crystal  symmetry  theory  mean W spin magnetic moment including the spin polarization it induces [Bohr magnetons]
Ba<sub>2</sub>PaWO<sub>6</sub>  #225  r²SCAN  2.87